Q: What does PBE+D3(BJ) give for Pb substituting for In in InGaAlAs3 in P3m1 (1 in 4)?
A: The computed gap between filled and empty levels is 0.000 eV.